[PET-OMat-S (machine-learned potential)] KNaCu2Br4 (I222): ΔHf = -1.06 eV/atom
[rVV10] LiH3SO (C2/m): ΔHf = -0.88 eV/atom
[RPA@r2SCAN] NaBC (P6̄m2) (remark: doubtful: it includes the strain energy of another functional's geometry): ΔHf = -0.14 eV/atom
[AM05] V₂CuGa (P4/mmm): ΔHf = -0.16 eV/atom
[r2SCAN] KGeP (R3m): ΔHf = -0.38 eV/atom
[r2SCAN+SOC] Mg₂Zn₂Se₃Te (Cm): ΔHf = -0.90 eV/atom
[PBEsol] Pb₃SnTe₄ (P4/mmm): ΔHf = -0.35 eV/atom
[MACE-MPA-0 (machine-learned potential)] ScInS₂ (P6₃/mmc): ΔHf = -1.31 eV/atom
[SevenNet-l3i5 (machine-learned potential)] Sc₂ZnGeO₆ (R3): ΔHf = -2.52 eV/atom
[HSE06] BaSrGeTe₅ (P1) (remark: doubtful: it includes the strain energy of another functional's geometry): ΔHf = -0.92 eV/atom
[r2SCAN] RbTlAu₂I₄ (I222): ΔHf = -0.78 eV/atom
[PET-OMat-S (machine-learned potential)] CaMgS2 (R-3m): ΔHf = -1.77 eV/atom